[MACE-MPA-0 (machine-learned potential)] Mn2CoB2 (Cmmm): enthalpy of formation = -0.4 eV atom⁻¹
[BEEF-vdW] BaSr3Hf2Se8 (Pm) (remark: doubtful: it includes the strain energy of another functional's geometry): enthalpy of formation = -1.7 eV atom⁻¹
[AM05] Ti4MoC4 (I4/m) (remark: doubtful: it includes the strain energy of another functional's geometry): enthalpy of formation = -0.7 eV atom⁻¹
[r2SCAN+SOC] Pd3Se4 (C2/m) (remark: doubtful: it includes the strain energy of another functional's geometry): enthalpy of formation = -0.3 eV atom⁻¹
[r²SCAN] CuBiO3 (Pnma) (remark: doubtful: it includes the strain energy of another functional's geometry): enthalpy of formation = -0.9 eV atom⁻¹
[PET-MAD-S 1.6 (machine-learned potential)] Y6ZnSe5 (C2/m): enthalpy of formation = -1.8 eV atom⁻¹
[r²SCAN] Cs2Se3 (Cmc21): enthalpy of formation = -1.0 eV atom⁻¹
[r2SCAN+D3(BJ)+SOC] Rh2PdZn3 (P4/mmm) (remark: doubtful: it includes the strain energy of another functional's geometry): enthalpy of formation = -0.5 eV atom⁻¹
[r²SCAN] Nb2Se3 (P3m1), two-dimensional structure, 1 layer (remark: doubtful: it includes the strain energy of another functional's geometry): enthalpy of formation = -0.9 eV atom⁻¹
[r²SCAN] HfNbCoSi2 (C2/m): enthalpy of formation = -0.8 eV atom⁻¹
[r2SCAN+D4+SOC] BeAg2I4 (I-42m) (remark: doubtful: it includes the strain energy of another functional's geometry): enthalpy of formation = -0.6 eV atom⁻¹
[r2SCAN+D3(BJ)-ATM+SOC] BaIrAs2 (Cmcm) (remark: doubtful: it includes the strain energy of another functional's geometry): enthalpy of formation = -0.9 eV atom⁻¹
[HSE] Y4Ir3Au (P4/mmm): enthalpy of formation = -0.9 eV atom⁻¹
[r²SCAN] Pd3In2As (Cmc21) (remark: doubtful: it includes the strain energy of another functional's geometry): enthalpy of formation = -0.5 eV atom⁻¹
[DFT-LDA] TaNiCu (P-6m2) (remark: doubtful: it includes the strain energy of another functional's geometry): enthalpy of formation = -0.1 eV atom⁻¹
[MS1] Ta3VFe4P4 (Pm) (remark: doubtful: it includes the strain energy of another functional's geometry): enthalpy of formation = -0.7 eV atom⁻¹
[r²SCAN] Ag2GeS3 (Cc): enthalpy of formation = -0.3 eV atom⁻¹; vs expt.: Ag2GeS3 (Cmc21): formation enthalpy -198 kJ/mol, or -0.342 eV/atom (298 K, EMF)
[MS0] Cu2VSe2S2 (Cmm2) (remark: doubtful: it includes the strain energy of another functional's geometry): enthalpy of formation = -0.4 eV atom⁻¹
[SevenNet-l3i5 (machine-learned potential)] BaCaMn4Bi4 (Pm) (remark: not the ground state; doubtful: it relaxed to a cell whose proportions differ from the given one's by over 8%): enthalpy of formation = -0.1 eV atom⁻¹
[HSE] Sc2CoAl3 (P63/mmc) (remark: doubtful: it includes the strain energy of another functional's geometry): enthalpy of formation = -0.5 eV atom⁻¹
[rev-vdW-DF2] sudovikovite (PtSe2), two-dimensional structure, 1 layer: enthalpy of formation = -0.3 eV atom⁻¹
[r2SCAN+SOC] Ta4W2Mo3 (P-3m1): enthalpy of formation = -0.2 eV atom⁻¹
[BLYP] Mg5Sn2 (Ibam) (remark: doubtful: it includes the strain energy of another functional's geometry): enthalpy of formation = -0.1 eV atom⁻¹
[r2SCAN+SOC] Zr6IrCu5 (Cmmm) (remark: doubtful: it includes the strain energy of another functional's geometry): enthalpy of formation = -0.3 eV atom⁻¹